BiSb3S6, sheet / PBE+D3(BJ) (remark: doubtful: it includes the strain energy of another functional's geometry) / energy of mixing from Sb2S3 and Bi2S3 as such sheets -1.628 meV/atom